Computed values

SnSi8C(010) surface [Cm], 7.4 Å film by SCAN => work function 4.98 eV
Ta2Co(100) surface [I4/mcm], 6.1 Å film by SG4 => work function 3.49 eV
MnGeTe3 [R-3], 2D sheet, 2 layers by r2SCAN meta-GGA => work function 5.09 eV
MoPtNi2 [I4/mmm], (100) surface, 9.3 Å film by HSE06 hybrid DFT => work function 4.85 eV
W8Mo [I4/mmm], (110) surface, 20.0 Å film by r2SCAN meta-GGA => work function 4.86 eV
ScTiIrNi(110) surface [F-43m], 6.6 Å film by DFT (PBEsol) => work function 4.00 eV
RuRhPtAl3 [Amm2], (010) surface, 8.3 Å film by r2SCAN+SOC => work function 4.87 eV
Ti4BiN2S(11-20) surface [P-6m2], 8.0 Å film by DFT (PBEsol) => work function 3.80 eV
LaAu, (001) slab, about 9 Å thick, with Si for the outermost Au by r2SCAN meta-GGA => work function 2.65 eV
HfZrAg(110) surface [P4/mmm], 4.5 Å film by DFT-LDA => work function 3.64 eV
Rh2Cu2Zn3(0001) surface [R-3m], 18.1 Å film by r2SCAN meta-GGA => work function 4.60 eV
Nb2CuC [P63/mmc], (11-20) surface, 4.7 Å film by r2SCAN meta-GGA => work function 3.64 eV
NiPo [P63/mmc], (10-10) surface, 10.8 Å film by DFT-LDA => work function 4.43 eV
TiNiSi-type MnCoGe(001) surface, 7.0 Å film by DFT (PBEsol) => work function 4.58 eV
ScGe(001) surface [I41/amd], 10.0 Å film by r2SCAN+SOC => work function 2.84 eV
CaLaPd4Ga2, (11-20) slab, about 9 Å thick by vdW-DF-cx => work function 3.31 eV
LaPd2GeSb [P4/nmm], (110) surface, 4.5 Å film by r2SCAN meta-GGA => work function 4.22 eV
ZrCuGa(11-20) surface [P-6m2], 10.4 Å film by r2SCAN meta-GGA => work function 4.31 eV
MgY2Au(110) surface [P4/mmm], 10.4 Å film by mBEEF => work function 3.69 eV
Zr3Ir2RhGa3(10-10) surface [P-62m], 6.2 Å film by r2SCAN meta-GGA => work function 3.80 eV
VPtGa(110) surface [I4mm], 9.8 Å film by optB86b-vdW => work function 4.63 eV
FePdSb4(001) surface [P21/c], 9.6 Å film by r2SCAN meta-GGA => work function 4.39 eV
Ti4TaRu3Cu2 [R3m], (11-20) surface, 8.7 Å film by DFT (PBEsol) => work function 4.40 eV
Mg4PdAu2(0001) surface [R-3m], 14.6 Å film by DFT-LDA => work function 3.66 eV